DFT results

Calculations on monoclinic B₂Br₃I₃ (space group Pm) (at 8 GPa) with DFT (r2SCAN) yield a theoretical smallest direct gap of 2.596 eV.

With DFT (PBEsol), we obtain for cubic NiSeTe (space group P2₁3) a volume of 18.7 Å³ per atom.